Calculated properties

With r2SCAN+D3(BJ), we obtain for Ga4Te2SeS in P3m1 a cell volume per atom of 26.5 Å^3/atom.